DFT results

According to HSEsol, the (100) facet of tetragonal Ca$_2$Ga$_2$Sr [I4/mmm] (9.7 Å film) has a calculated bandgap energy of 0.0 eV.
According to HSE06, substitutional ruthenium on the sulfur site in rhombohedral GaS [R$\bar{3}$m] (1 in 14) (remark: doubtful: it includes the strain energy of another functional's geometry) has a ΔE$_{sub}$ of 4.3 eV.
According to PET-MAD-S 1.6 (machine-learned potential), orthorhombic Al$_3$As$_4$Ga$_2$P [Imm2] has a Hill-averaged shear modulus G$_H$ of 41.29 GPa, an E$_{Hill}$ of 103.2 GPa, a ν (Hill average) of 0.250, a hardness (Vickers, empirical estimate) of 6.235 GPa, a polycrystalline P-wave velocity of 5.502 km/s and a S-wave velocity of the polycrystalline material of 3.177 km/s.
At the HSE03 level, S substituting for Se (site 2 of 4) in In7GaTe4Se4 [Pm] (25% S) shows a calculated largest eigenvalue gap in the neighborhood of the Fermi level of 0.645 eV and a calculated energy gap between occupied and unoccupied states of 0.645 eV.
According to r²SCAN, Te(Bi) in Rb2KAu3Bi2 [R-3m] (1 in 8) has a cell parameter a of 6.550 angstrom, a unit-cell edge length c of 22.36 angstrom, a mean distance between the dopant and its 3 nearest neighbours of 3.069 angstrom and a relative change in mean atomic volume of 1.700 %.
According to r²SCAN, substitutional tantalum on the niobium site in tetragonal Ba$_2$FeNbO$_6$ [P4/mmm] (1 in 4) (remark: not the ground state) has a ΔE$_{sub}$ of -0.7 eV.
At the WC level, trigonal H$_2$SSeY$_2$ [P$\bar{3}$m1] shows a calculated bandgap energy of 1.9 eV.
According to BEEF-vdW, tetragonal As$_2$BaIr$_2$ [I4/mmm] has a DOS within ~0.2 eV of E$_F$ of 0.558 states/eV per atom.
At the r²SCAN level, the (11$\bar{2}$0) facet of trigonal AsBeHSr [P3m1] (5.9 Å film) shows an ionization potential (IP) of 4.2 eV.
At the HSE06 level, trigonal C$_4$NbSi$_2$W [P3m1] (remark: doubtful: it includes the strain energy of another functional's geometry) shows an enthalpy of formation of 0.1 eV/atom.
According to HSE06, the (100) facet of monoclinic AlGa$_4$In [C2/m] (13.5 Å film) has a workfunction of 4.0 eV.
At the HSE06 level, the (010) facet of orthorhombic Cd$_2$S$_2$TeZn [Imm2] (8.4 Å film) shows a calculated smallest direct gap of 1.752 eV.
At the HSE06 level, the (11$\bar{2}$0) facet of rhombohedral CrInO$_2$ [R$\bar{3}$m] (9.0 Å film) (remark: doubtful: it includes the strain energy of another functional's geometry) shows a surface energy σ of 1.6 J/m2.
At the optPBE-vdW level, substitutional manganese on the tantalum site in TaV$_2$ Laves phase [Fd$\bar{3}$m] (1 in 8) shows a ΔE$_{sub}$ of 0.8 eV.
At the HSE06 level, monoclinic Ge$_3$Ir$_4$SiTi$_4$ [Pm] shows an atomic volume of 15 Å³ per atom.
According to PET-MAD-S 1.6 (machine-learned potential), orthorhombic Hg$_2$MgSTe$_3$Zn [Amm2] has an atomic volume of 31 Å³ per atom.
At the r²SCAN+D3(BJ) level, orthorhombic MoRh$_2$ [Pnma] shows a DOS within ~0.4 eV of E$_F$ of 0.639 states/eV per atom.
At the GGA-PBEsol level, a neutral scandium-site vacancy (site 3 of 3) in monoclinic NO$_5$Sc$_5$ [C2/m] (33-atom cell) shows a DOS within ~0.4 eV of E$_F$ of 0.191 states/eV per atom.
According to SevenNet-l3i5 (machine-learned potential), tetragonal Ga$_2$NbTa$_2$ [P4/mbm] has an atomic volume of 17 Å³ per atom.
According to v2-sregTM, the (100) facet of orthorhombic AuCa$_3$Pt$_2$ [Cmmm] (7.4 Å film) has a DOS within ~0.2 eV of E$_F$ of 0.337 states/eV per atom.
According to r²SCAN, substitutional zinc on the cobalt site (4-fold site) in tetragonal Co$_2$P$_2$Y [P4/nmm] (1 in 16) has a cell parameter a of 3.919 angstrom, a unit-cell edge length c of 9.042 angstrom, a mean distance between the dopant and its 4 nearest neighbours of 2.432 angstrom and a relative change in mean atomic volume of 1.027 %.
According to HSE06, tetragonal AuBa$_2$La [P4mm] has a DOS within ~0.2 eV of E$_F$ of 1.121 states/eV per atom and a mean carrier speed at the Fermi energy of 3.181 10⁵ m/s.
At the mBEEF level, a neutral sulfur-on-tellurium antisite defect in rhombohedral ordered ScTe$_{0.5}$S$_{0.5}$ [R3m] (28-atom cell) (remark: doubtful: the average over energy may be far from the value at the Fermi level itself, and can even change the other way) shows a DOS within ~0.4 eV of E$_F$ of 0.408 states/eV per atom.
According to vdW-DF3-opt2, a neutral copper-site vacancy (site 2 of 2) in tetragonal AlCu$_3$S$_4$ [I$\bar{4}$2m] (40-atom cell) has a DOS within ~0.4 eV of E$_F$ of 0.649 states/eV per atom.